DFT results

| formula | case | method | remark | result |
|---|---|---|---|---|
| Ge–Si bond cleavage in GeH(SiH3)2-SiH3 (a cluster model of SiGe) by HF2⁻ in aqueous solution | adduct-free direct pathway, 1 M etchant, 3 added explicit waters | ωB97M-V/C-PCM//B3LYP-D4 | this method missed its lab check | free energy of the pre-reaction complex with respect to the isolated reactants at 25 °C 40.3 kJ mol⁻¹; Gibbs energy of the transition state relative to the separated reactants (Si-F forms, Ge-F forms, Ge-Si breaks and H transfer, 25 °C) 174.0 kJ/mol; ΔG(separated reactants → product complex) at 25 °C 32.8 kJ mol⁻¹ |
| Ta–O bond cleavage in TaO(OH)2-OTaO(OH)2 (a cluster model of Ta2O5) by H3PO4 in aqueous solution | 3 additional explicit water molecules, 1 M etchant, pathway in which the metal first binds the incoming group | LC-ωPBE-D3(BJ)/SMD//B3LYP-D4 | this method missed its lab check; includes the metal's uptake of water; the metal may hold too few waters; forms with a further bridge, which can be much lower, were left out | free energy of the pre-reaction complex with respect to the isolated reactants at 25 °C -81.7 kJ mol⁻¹; activation free energy from the separated reactants to the first transition state (Ta–O bond formation) at 25 °C -65.6 kJ mol⁻¹; relative Gibbs energy of intermediate 1 (bond intact, new group other than H2O on the metal center, 25 °C, separated reactants = 0) -108.0 kJ mol⁻¹; ΔG(TS2, 2 H transfers) vs. separated reactants at 25 °C -78.8 kJ mol⁻¹; relative Gibbs energy ΔG of INT2 (bond uncleaved, incoming non-water group bound to the metal, 25 °C, separated reactants as zero) -111.3 kJ mol⁻¹; Gibbs free energy change from the isolated reactants to transition state 3 (tantalum–oxygen bond scission) at 25 °C -63.4 kJ mol⁻¹ |
| Si–N bond cleavage in Si(NH2)3-NHCH3 (a cluster model of SiCN) by HF in aqueous solution | associative attack at 1 molar etchant, with 3 more water molecules included explicitly | PBE0-D3(BJ)/SMD//B3LYP-D4 | this method missed its lab check | free energy of the pre-reaction complex with respect to the isolated reactants at 25 °C -18.2 kJ mol⁻¹; activation free energy from the separated reactants to the first transition state (Si–F bond formation) at 25 °C 5.8 kJ mol⁻¹; Gibbs energy of the addition intermediate at 25 °C measured from the isolated reactants -54.6 kJ mol⁻¹; Gibbs energy of the Si–N cleavage transition state (TS2) at 25 °C measured from the reactants at infinite separation -28.4 kJ mol⁻¹; ΔG(separated reactants → product complex) at 25 °C -95.2 kJ mol⁻¹ |
| rupture of the Si–N linkage of SiF3-N(SiH3)2, a molecular model of silicon nitride, by HF together with acetic acid in aqueous medium | associative reaction path, 1 M etchant as a preformed complex, 3 added explicit waters | ωB97M-V/SMD//B3LYP-D4 | this method missed its lab check | free energy of the pre-reaction complex with respect to the isolated reactants at 25 °C 25.6 kJ mol⁻¹; ΔG‡(TS1) vs. separated reactants (Si–F formation + H transfer, 25 °C) 27.7 kJ mol⁻¹; ΔG for forming the first intermediate, an adduct, from the separate reactants at 25 °C -6.4 kJ mol⁻¹; Gibbs free energy of the second transition state (H transfer) relative to the separated reactants at 25 °C 24.1 kJ mol⁻¹; Gibbs energy ΔG of the 2nd intermediate (addition complex) relative to the infinitely separated reactants at 25 °C 1.2 kJ mol⁻¹; ΔG(TS3, Si–O formation) vs. separated reactants at 25 °C 9.8 kJ mol⁻¹ |
| cleavage of the Zn–O bond of the Zn(OH)(H2O)2–OZn(OH)(H2O)2 cluster by HF in aqueous solution (model of In, Ga, Zn or Sn oxide, e.g. IGZO or ITO) | 3 additional explicit water molecules, 1 M etchant, pathway in which the metal first binds the incoming group | ωB97M-V/SMD//B3LYP-D4 | this method missed its lab check; includes the metal's uptake of water; the metal may hold too few waters; forms with a further bridge, which can be much lower, were left out | free energy of the pre-reaction complex with respect to the isolated reactants at 25 °C -30.3 kJ mol⁻¹; activation free energy from the separated reactants to the first transition state (Zn–F bond formation) at 25 °C -18.8 kJ mol⁻¹; Gibbs free energy of the intermediate (bond intact, new non-water ligand on the metal) relative to the separated reactants at 25 °C -33.0 kJ mol⁻¹; Gibbs energy of the Zn–O cleavage transition state (TS2) at 25 °C measured from the reactants at infinite separation -2.0 kJ mol⁻¹; ΔG(separated reactants → product complex) at 25 °C -22.1 kJ mol⁻¹ |
| aqueous cleavage of the Ge-S bond of Ge(OH)3-SGeH3 (a cluster model of sulfur-passivated germanium) by acid hydrolysis with H3O⁺ | associative attack at 1 molar etchant, with 3 more water molecules included explicitly | ωB97M-V/C-PCM//B3LYP-D4 | this method missed its lab check; probably too high, as the hydronium must stay beside the bond | free energy of the pre-reaction complex with respect to the isolated reactants at 25 °C 25.8 kJ mol⁻¹; G_rel of the 1st TS (Ge–O formation with 2-fold H transfer, 25 °C, separated reactants as reference) 104.2 kJ mol⁻¹; Gibbs energy of the addition intermediate at 25 °C measured from the isolated reactants 80.1 kJ mol⁻¹; Gibbs free energy of TS2 (Ge–S bond cleavage with H transfer) relative to the separated reactants at 25 °C 89.0 kJ mol⁻¹; ΔG(separated reactants → product complex) at 25 °C 69.4 kJ mol⁻¹ |
| aqueous Al–Sb oxidation reaction between H2O2 and the Al(OH)2(H2O)–SbH2 molecular cluster model of AlSb | 3 more waters included explicitly, 1 mol dm⁻³ etchant, oxidation proceeds stepwise | r²SCAN-D4/SMD//B3LYP-D4 | this method missed its lab check; includes the metal's uptake of water; the metal may hold too few waters | free energy of the pre-reaction complex with respect to the isolated reactants at 25 °C -14.8 kJ mol⁻¹; activation free energy from the separated reactants to the first transition state (Al–O bond formation) at 25 °C 5.6 kJ mol⁻¹; relative Gibbs energy of intermediate 1 (bond intact, new group other than H2O on the metal center, 25 °C, separated reactants = 0) -1.0 kJ mol⁻¹; ΔG(TS2, 3 H transfers) vs. separated reactants at 25 °C 8.2 kJ mol⁻¹; relative Gibbs energy ΔG of INT2 (bond uncleaved, incoming non-water group bound to the metal, 25 °C, separated reactants as zero) -13.1 kJ mol⁻¹; Gibbs energy of the third transition state relative to the separated reactants (Sb-O forms, Al-Sb breaks, O-O breaks and H transfer, 25 °C) -1.8 kJ/mol |
| aqueous oxidation of the Si-Si bond of Si(OSiH3)(SiH3)2-SiH3 (a cluster model of silicon under its native oxide) by peracetic acid | 3 more waters included explicitly, 1 mol dm⁻³ etchant, oxidation proceeds stepwise | ωB97M-V/SMD//B3LYP-D4 | this method missed its lab check | free energy of the pre-reaction complex with respect to the isolated reactants at 25 °C 25.1 kJ mol⁻¹; Gibbs energy of the addition intermediate at 25 °C measured from the isolated reactants 69.0 kJ mol⁻¹; G(TS2) − G(separated reactants) for Si–O bond making, Si–Si and O–O bond breaking and H transfer at 25 °C 96.4 kJ mol⁻¹; ΔG(separated reactants → product complex) at 25 °C -498.7 kJ mol⁻¹ |
| the aqueous cleavage of the Ge-O bond of Ge(OH)3-OGe(OH)3 (a cluster model of GeO2) by water | 3 further explicit waters, in pure water, associative path | ωB97M-V/SMD//B3LYP-D4 | this method missed its lab check | free energy of the pre-reaction complex with respect to the isolated reactants at 25 °C 1.5 kJ mol⁻¹; ΔG for forming the first intermediate, an adduct, from the separate reactants at 25 °C 28.8 kJ mol⁻¹; Gibbs energy ΔG of the 2nd intermediate (addition complex) relative to the infinitely separated reactants at 25 °C 49.2 kJ mol⁻¹; Gibbs free energy change for forming the third intermediate (adduct) from the isolated reactants at 25 °C 27.2 kJ mol⁻¹; ΔG(isolated reactants → Ge–O cleavage TS4) at 25 °C 32.2 kJ mol⁻¹; ΔG(separated reactants → product complex) at 25 °C 11.5 kJ mol⁻¹ |
| the aqueous cleavage of the Si-Si bond of SiH2(OH)-SiH2OH (a cluster model of silicon) by water | 3 further explicit waters, in pure water, associative path | ωB97M-V/SMD//B3LYP-D4 | this method missed its lab check | free energy of the pre-reaction complex with respect to the isolated reactants at 25 °C 9.4 kJ mol⁻¹; ΔG for forming the first intermediate, an adduct, from the separate reactants at 25 °C 92.2 kJ mol⁻¹; ΔG(TS2, Si–Si cleavage) vs. separated reactants at 25 °C 107.7 kJ mol⁻¹; Gibbs free energy change at 25 °C from the separated reactants to the second intermediate, with the bond broken and a new group bonded to the central atom 69.8 kJ mol⁻¹; Gibbs energy ΔG of transition state 3 (involving 3 hydrogen transfers) at 25 °C referenced to the reactants at infinite separation 73.8 kJ mol⁻¹; ΔG(separated reactants → product complex) at 25 °C -105.2 kJ mol⁻¹ |
| aqueous Si-N acid hydrolysis of Si(NH2)3-NHSi(OH)3 (SiN cluster model) with H3O⁺ | associative attack at 1 molar etchant, with 3 more water molecules included explicitly | ωB97M-V/SMD//B3LYP-D4 | this method missed its lab check | free energy of the pre-reaction complex with respect to the isolated reactants at 25 °C -23.6 kJ mol⁻¹; activation free energy from the separated reactants to the first transition state (Si–O bond formation) at 25 °C -5.8 kJ mol⁻¹; ΔG for forming the first intermediate, an adduct, from the separate reactants at 25 °C -17.7 kJ mol⁻¹; Gibbs energy ΔG of the 2nd intermediate (addition complex) relative to the infinitely separated reactants at 25 °C -4.0 kJ mol⁻¹; Gibbs energy ΔG of transition state 3 (involving 2 hydrogen transfers) at 25 °C referenced to the reactants at infinite separation 2.2 kJ mol⁻¹; Gibbs free energy change for forming the third intermediate (adduct) from the isolated reactants at 25 °C -80.9 kJ mol⁻¹ |
| aqueous cleavage of the In-O bond of In(OH)2(H2O)-OSn(OH)3 (a cluster model of an oxide of In, Ga, Zn or Sn, such as IGZO or ITO) by HCl | with 3 extra waters treated explicitly, 1 mol L⁻¹ preassembled etchant, metal first coordinates the incoming group | PBE0-D3(BJ)/SMD//B3LYP-D4 | this method missed its lab check; includes the metal's uptake of water; the metal may hold too few waters; forms with a further bridge, which can be much lower, were left out | free energy of the pre-reaction complex with respect to the isolated reactants at 25 °C -109.7 kJ mol⁻¹; activation free energy from the separated reactants to the first transition state (In–Cl bond formation) at 25 °C -79.9 kJ mol⁻¹; Gibbs free energy of the intermediate (bond intact, new non-water ligand on the metal) relative to the separated reactants at 25 °C -132.1 kJ mol⁻¹; Gibbs energy of the In–O cleavage transition state (TS2) at 25 °C measured from the reactants at infinite separation -92.8 kJ mol⁻¹; ΔG(separated reactants → product complex) at 25 °C -99.6 kJ mol⁻¹ |
| the aqueous cleavage of the Si-F bond of SiH3-F by acid hydrolysis with H3O⁺ | 3 further explicit waters, etchant at 1 mol/L, associative path | LC-ωPBE-D3(BJ)/SMD//B3LYP-D4 | this method missed its lab check; probably too high, as the hydronium must stay beside the bond | free energy of the pre-reaction complex with respect to the isolated reactants at 25 °C 30.9 kJ mol⁻¹; Gibbs energy of the addition intermediate at 25 °C measured from the isolated reactants 47.9 kJ mol⁻¹; Gibbs free energy of TS2 (Si–F bond cleavage with H transfer) relative to the separated reactants at 25 °C 69.6 kJ mol⁻¹; ΔG(separated reactants → product complex) at 25 °C 57.5 kJ mol⁻¹ |
| H3O⁺-promoted acid hydrolysis of the Si–N bond at the SiF2-NH unit of the silicon nitride model ring SiF2NH(SiH2NH)2 in water | associative attack at 1 molar etchant, with 3 more water molecules included explicitly | PBE0-D3(BJ)/SMD//B3LYP-D4 | this method missed its lab check | free energy of the pre-reaction complex with respect to the isolated reactants at 25 °C 32.6 kJ mol⁻¹; activation free energy from the separated reactants to the first transition state (Si–O bond formation) at 25 °C 63.9 kJ mol⁻¹; ΔG for forming the first intermediate, an adduct, from the separate reactants at 25 °C 48.1 kJ mol⁻¹; Gibbs energy ΔG of the 2nd intermediate (addition complex) relative to the infinitely separated reactants at 25 °C 47.7 kJ mol⁻¹; Gibbs energy ΔG of transition state 3 (involving 2 hydrogen transfers) at 25 °C referenced to the reactants at infinite separation 54.6 kJ mol⁻¹; Gibbs free energy change for forming the third intermediate (adduct) from the isolated reactants at 25 °C 17.1 kJ mol⁻¹ |
| Si–O bond cleavage in Si(OH)3-OSiH3 (a cluster model of SiO2) by HF in aqueous solution | associative attack at 1 molar etchant, with 4 more water molecules included explicitly | r²SCAN-D4/SMD//B3LYP-D4 | this method missed its lab check | free energy of the pre-reaction complex with respect to the isolated reactants at 25 °C 12.4 kJ mol⁻¹; activation free energy from the separated reactants to the first transition state (Si–F bond formation) at 25 °C 48.5 kJ mol⁻¹; ΔG for forming the first intermediate, an adduct, from the separate reactants at 25 °C 31.3 kJ mol⁻¹; Gibbs energy ΔG of the 2nd intermediate (addition complex) relative to the infinitely separated reactants at 25 °C 35.0 kJ mol⁻¹; ΔG(separated reactants → product complex) at 25 °C 7.1 kJ mol⁻¹ |
| Si-Si scission by F⁻(aq) (Si model cluster: SiH2(SiH3)-SiH3) | no further explicit waters, etchant at 1 mol/L | DLPNO-CCSD(T)/CBS//B3LYP-D4 plus ωB97M-V/SMD solvation | this method missed its lab check; with so few waters the separated reactants lie too high, so the etchant seems too reactive | free energy of the pre-reaction complex with respect to the isolated reactants at 25 °C 16.5 kJ mol⁻¹; ΔG(separated reactants → product complex) at 25 °C 19.3 kJ mol⁻¹ |
| Si-N bond breaking by H2O (H3PO4-assisted, aqueous, Si3N4 cluster model Si(OH)3-NH2) | associative attack at 1 molar etchant, with 3 more water molecules included explicitly | r²SCAN-D4/SMD//B3LYP-D4 | this method missed its lab check | free energy of the pre-reaction complex with respect to the isolated reactants at 25 °C -23.8 kJ mol⁻¹; activation free energy from the separated reactants to the first transition state (Si–O bond formation) at 25 °C 11.6 kJ mol⁻¹; ΔG for forming the first intermediate, an adduct, from the separate reactants at 25 °C -10.0 kJ mol⁻¹; Gibbs energy ΔG of the 2nd intermediate (addition complex) relative to the infinitely separated reactants at 25 °C -16.2 kJ mol⁻¹; Gibbs free energy change from the isolated reactants to transition state 3 (silicon–nitrogen bond scission) at 25 °C -3.3 kJ mol⁻¹; ΔG(separated reactants → product complex) at 25 °C -78.2 kJ mol⁻¹ |
| Si-Si scission by F⁻(aq) (Si model cluster: Si(OH)3-SiH3) | associative attack at 1 molar etchant, with 4 more water molecules included explicitly | LC-ωPBE-D3(BJ)/SMD//B3LYP-D4 | this method missed its lab check | free energy of the pre-reaction complex with respect to the isolated reactants at 25 °C 11.7 kJ mol⁻¹; activation free energy from the separated reactants to the first transition state (Si–F bond formation) at 25 °C 47.7 kJ mol⁻¹; ΔG for forming the first intermediate, an adduct, from the separate reactants at 25 °C 29.0 kJ mol⁻¹; ΔG(TS2, Si–Si cleavage) vs. separated reactants at 25 °C 65.0 kJ mol⁻¹; Gibbs free energy change at 25 °C from the separated reactants to the second intermediate, with the bond broken and a new group bonded to the central atom 38.9 kJ mol⁻¹; free energy of the H-transfer transition state TS3 relative to the isolated reactants at 25 °C 36.9 kJ mol⁻¹ |
| aqueous acid attack by H3O⁺ on cluster-modeled TiO2 (Ti(OH)3-OTi(OH)3) with hydrolytic Ti-O bond rupture | 3 more waters included explicitly, 1 mol dm⁻³ etchant, proceeds by hydrolysis | ωB97M-V/C-PCM//B3LYP-D4 | this method missed its lab check; includes the metal's uptake of water; the metal may hold too few waters; forms with a further bridge, which can be much lower, were left out | free energy of the pre-reaction complex with respect to the isolated reactants at 25 °C 4.6 kJ mol⁻¹; Gibbs free energy of activation for Ti–O bond cleavage at 25 °C relative to the separated reactants 45.0 kJ mol⁻¹; ΔG(separated reactants → product complex) at 25 °C 34.0 kJ mol⁻¹ |
| breaking of the In-O bond in a cluster model of In2O3, In(OH)2(H2O)-OIn(OH)2(H2O), on reaction with F⁻ in the aqueous phase | 3 additional explicit water molecules, 1 M etchant, pathway in which the metal first binds the incoming group | PBE0-D3(BJ)/SMD//B3LYP-D4 | this method missed its lab check; includes the metal's uptake of water; the metal may hold too few waters; forms with a further bridge, which can be much lower, were left out | free energy of the pre-reaction complex with respect to the isolated reactants at 25 °C -15.9 kJ mol⁻¹; activation free energy from the separated reactants to the first transition state (In–F bond formation) at 25 °C 10.1 kJ mol⁻¹; Gibbs free energy of the intermediate (bond intact, new non-water ligand on the metal) relative to the separated reactants at 25 °C -28.9 kJ mol⁻¹; Gibbs energy of the In–O cleavage transition state (TS2) at 25 °C measured from the reactants at infinite separation 2.3 kJ mol⁻¹; ΔG(separated reactants → product complex) at 25 °C -12.8 kJ mol⁻¹ |
| aqueous cleavage of the Si-Si bond of Si(OH)3-SiH2CH3 (a cluster model of carbon-doped silicon) by OH⁻ | associative attack at 1 molar etchant, with 3 more water molecules included explicitly | PBE0-D3(BJ)/SMD//B3LYP-D4 | this method missed its lab check | free energy of the pre-reaction complex with respect to the isolated reactants at 25 °C -11.9 kJ mol⁻¹; activation free energy from the separated reactants to the first transition state (Si–O bond formation) at 25 °C 39.3 kJ mol⁻¹; Gibbs energy of the addition intermediate at 25 °C measured from the isolated reactants 27.5 kJ mol⁻¹; ΔG‡ measured from the separated reactants at 25 °C (TS2: Si–Si scission and H transfer) 44.8 kJ mol⁻¹; ΔG(separated reactants → product complex) at 25 °C -107.8 kJ mol⁻¹ |
| the aqueous cleavage of the Si-Si bond of Si(SiH3)2(OH)-SiH3 (a cluster model of silicon) by H2F3⁻ | 3 further explicit waters, etchant at 1 mol/L, associative path | ωB97M-V/SMD//B3LYP-D4 | this method missed its lab check | free energy of the pre-reaction complex with respect to the isolated reactants at 25 °C 19.4 kJ mol⁻¹; G_rel of the 1st TS (Si–F formation with 2-fold H transfer, 25 °C, separated reactants as reference) 56.2 kJ mol⁻¹; ΔG for forming the first intermediate, an adduct, from the separate reactants at 25 °C 41.2 kJ mol⁻¹; ΔG‡ measured from the separated reactants at 25 °C (TS2: Si–Si scission and H transfer) 77.0 kJ mol⁻¹; Gibbs free energy change at 25 °C from the separated reactants to the second intermediate, with the bond broken and a new group bonded to the central atom 67.6 kJ mol⁻¹; ΔG(separated reactants → product complex) at 25 °C -79.0 kJ mol⁻¹ |
| hydrolytic cleavage of the tin–oxygen bond of the SnO2 model compound Sn(OH)3-OSn(OH)3 by H2O in an aqueous medium | hydrolysis in pure water, 3 additional explicit water molecules | ωB97M-V/C-PCM//B3LYP-D4 | this method missed its lab check; includes the metal's uptake of water; the metal may hold too few waters; forms with a further bridge, which can be much lower, were left out | free energy of the pre-reaction complex with respect to the isolated reactants at 25 °C -85.1 kJ mol⁻¹; Gibbs free energy of activation for Sn–O bond cleavage at 25 °C relative to the separated reactants -35.4 kJ mol⁻¹; ΔG(separated reactants → product complex) at 25 °C -33.4 kJ mol⁻¹ |
| aqueous cleavage of the Al-N bond of Al(OH)2(H2O)-NHAl(OH)2(H2O) (a cluster model of AlN) by NH2OH (by its O) | 3 additional explicit water molecules, 1 M etchant, pathway in which the metal first binds the incoming group | LC-ωPBE-D3(BJ)/SMD//B3LYP-D4 | this method missed its lab check; includes the metal's uptake of water; the metal may hold too few waters; forms with a further bridge, which can be much lower, were left out | free energy of the pre-reaction complex with respect to the isolated reactants at 25 °C -18.1 kJ mol⁻¹; ΔG‡(TS1) vs. separated reactants (Al–O formation + H transfer, 25 °C) 24.1 kJ mol⁻¹; Gibbs free energy of the intermediate (bond intact, new non-water ligand on the metal) relative to the separated reactants at 25 °C -7.5 kJ mol⁻¹; Gibbs energy of the Al–N cleavage transition state (TS2) at 25 °C measured from the reactants at infinite separation 43.7 kJ mol⁻¹; ΔG(separated reactants → product complex) at 25 °C -49.2 kJ mol⁻¹ |
| the aqueous cleavage of the Ti-N bond of Ti(OH)3-NHTi(OH)3 (a cluster model of the oxidised surface of a nitride of Ti) by acetic acid | 3 further explicit waters, etchant at 1 mol/L, a path on which the metal first binds the new group | ωB97M-V/SMD//B3LYP-D4 | this method missed its lab check; includes the metal's uptake of water; the metal may hold too few waters; forms with a further bridge, which can be much lower, were left out | free energy of the pre-reaction complex with respect to the isolated reactants at 25 °C -16.6 kJ mol⁻¹; activation free energy from the separated reactants to the first transition state (Ti–O bond formation) at 25 °C 1.9 kJ mol⁻¹; Gibbs free energy of the intermediate (bond intact, new non-water ligand on the metal) relative to the separated reactants at 25 °C -23.2 kJ mol⁻¹; Gibbs energy of the Ti–N cleavage transition state (TS2) at 25 °C measured from the reactants at infinite separation -5.7 kJ mol⁻¹; ΔG(separated reactants → product complex) at 25 °C -71.1 kJ mol⁻¹ |
| aqueous wet-etch step in which two HF together break the Si-O bond of the SiO2 model Si(OSiH3)3-OH | associative reaction path, 1 M etchant as a preformed complex, 3 added explicit waters | r²SCAN-D4/SMD//B3LYP-D4 | this method missed its lab check | free energy of the pre-reaction complex with respect to the isolated reactants at 25 °C 22.5 kJ mol⁻¹; activation free energy from the separated reactants to the first transition state (Si–F bond formation) at 25 °C 60.3 kJ mol⁻¹; ΔG for forming the first intermediate, an adduct, from the separate reactants at 25 °C 43.0 kJ mol⁻¹; ΔG(TS2, 2 H transfers) vs. separated reactants at 25 °C 39.7 kJ mol⁻¹; Gibbs energy ΔG of the 2nd intermediate (addition complex) relative to the infinitely separated reactants at 25 °C 29.2 kJ mol⁻¹; Gibbs free energy change from the isolated reactants to transition state 3 (silicon–oxygen bond scission) at 25 °C 42.5 kJ mol⁻¹ |
| the aqueous cleavage of the Si-Sn bond of SiH3-SnH3 (a cluster model of SiGeSn) by HF | 3 further explicit waters, etchant at 1 mol/L, associative path | r²SCAN-D4/SMD//B3LYP-D4 | this method missed its lab check | free energy of the pre-reaction complex with respect to the isolated reactants at 25 °C 30.7 kJ mol⁻¹; G_rel of the 1st TS (Si–F formation with 2-fold H transfer, 25 °C, separated reactants as reference) 56.2 kJ mol⁻¹; ΔG for forming the first intermediate, an adduct, from the separate reactants at 25 °C 56.9 kJ mol⁻¹; Gibbs free energy change at 25 °C from the separated reactants to the second intermediate, with the bond broken and a new group bonded to the central atom 57.8 kJ mol⁻¹; Gibbs energy ΔG of transition state 3 (involving 2 hydrogen transfers) at 25 °C referenced to the reactants at infinite separation 59.7 kJ mol⁻¹; ΔG(separated reactants → product complex) at 25 °C -24.9 kJ mol⁻¹ |
| hydrolytic cleavage of the silicon–carbon bond of the SiCN model compound Si(NH2)3-CH2SiH3 by H2O in an aqueous medium | pure water, 3 explicit water molecules added, via the associative pathway | r²SCAN-D4/SMD//B3LYP-D4 | this method missed its lab check | free energy of the pre-reaction complex with respect to the isolated reactants at 25 °C 0.6 kJ mol⁻¹; activation free energy from the separated reactants to the first transition state (Si–O bond formation) at 25 °C 62.5 kJ mol⁻¹; ΔG for forming the first intermediate, an adduct, from the separate reactants at 25 °C -14.1 kJ mol⁻¹; Gibbs energy at 25 °C of the 2nd TS (Si–O bond formation, 2 hydrogen transfers) minus that of the separated reactants 69.2 kJ mol⁻¹; Gibbs energy ΔG of the 2nd intermediate (addition complex) relative to the infinitely separated reactants at 25 °C 1.5 kJ mol⁻¹; Gibbs energy of the third transition state relative to the separated reactants (Si-C breaks and H transfer, 25 °C) 90.6 kJ/mol |
| Si-N bond scission by aqueous H3PO4 in Si(NH2)2(OH)-NH2 (a model cluster for Si3N4) | associative attack at 1 molar etchant, with 3 more water molecules included explicitly | LC-ωPBE-D3(BJ)/SMD//B3LYP-D4 | this method missed its lab check | free energy of the pre-reaction complex with respect to the isolated reactants at 25 °C -16.4 kJ mol⁻¹; ΔG‡(TS1) vs. separated reactants (Si–O formation + H transfer, 25 °C) 1.6 kJ mol⁻¹; ΔG for forming the first intermediate, an adduct, from the separate reactants at 25 °C -80.6 kJ mol⁻¹; Gibbs energy ΔG of the 2nd intermediate (addition complex) relative to the infinitely separated reactants at 25 °C -81.0 kJ mol⁻¹; Gibbs energy of the Si–N cleavage transition state (TS2) at 25 °C measured from the reactants at infinite separation -32.6 kJ mol⁻¹; ΔG(separated reactants → product complex) at 25 °C -81.5 kJ mol⁻¹ |
| Ge-Cl bond breaking in Ge(OH)3-Cl (etch species: OH⁻, solvent: water) | associative attack at 1 molar etchant, with 3 more water molecules included explicitly | PBE0-D3(BJ)/SMD//B3LYP-D4 | this method missed its lab check | free energy of the pre-reaction complex with respect to the isolated reactants at 25 °C -26.6 kJ mol⁻¹; ΔG for forming the first intermediate, an adduct, from the separate reactants at 25 °C 8.4 kJ mol⁻¹; Gibbs energy ΔG of the 2nd intermediate (addition complex) relative to the infinitely separated reactants at 25 °C 12.7 kJ mol⁻¹; ΔG(separated reactants → product complex) at 25 °C -78.2 kJ mol⁻¹ |
| the aqueous cleavage of the Si-O bond of Si(OSiH3)(OH)F-OSiH3 (a cluster model of SiO2) by acid hydrolysis with H3O⁺ | 3 further explicit waters, etchant at 1 mol/L, associative path | ωB97M-V/C-PCM//B3LYP-D4 | this method missed its lab check; probably too high, as the hydronium must stay beside the bond | free energy of the pre-reaction complex with respect to the isolated reactants at 25 °C 41.9 kJ mol⁻¹; activation free energy from the separated reactants to the first transition state (Si–O bond formation) at 25 °C 72.2 kJ mol⁻¹; ΔG for forming the first intermediate, an adduct, from the separate reactants at 25 °C 79.4 kJ mol⁻¹; ΔG(TS2, 2 H transfers) vs. separated reactants at 25 °C 92.6 kJ mol⁻¹; Gibbs energy ΔG of the 2nd intermediate (addition complex) relative to the infinitely separated reactants at 25 °C 88.5 kJ mol⁻¹; Gibbs free energy change from the isolated reactants to transition state 3 (silicon–oxygen bond scission) at 25 °C 86.3 kJ mol⁻¹ |
| the aqueous cleavage of the Si-F bond of Si(SiH3)3-F (a cluster model of silicon after a halogen's etch) by OH⁻ | 3 further explicit waters, etchant at 1 mol/L, associative path | ωB97M-V/C-PCM//B3LYP-D4 | this method missed its lab check | free energy of the pre-reaction complex with respect to the isolated reactants at 25 °C 19.2 kJ mol⁻¹; Gibbs energy of the addition intermediate at 25 °C measured from the isolated reactants -22.3 kJ mol⁻¹; Gibbs energy of the Si–F cleavage transition state (TS2) at 25 °C measured from the reactants at infinite separation -11.3 kJ mol⁻¹; ΔG(separated reactants → product complex) at 25 °C -33.9 kJ mol⁻¹ |